Calculated properties

When Ta2Nb2C3S2 in R-3m is calculated with r2SCAN+D4, the bulk modulus B is 112 GPa. We ran r²SCAN on the (011̄8) surface of rhombohedral V-W compound VW₄ in No. 166 and found that its specific surface energy is 3.72 J/m^2. When SrLa3Te4 in Pm-3m is calculated with r²SCAN, the bulk modulus B is 52 GPa. We ran r2SCAN+rVV10 on orthorhombic Hg₃Te₂S in No. 44 and found that its formation enthalpy is -0.16 eV per atom.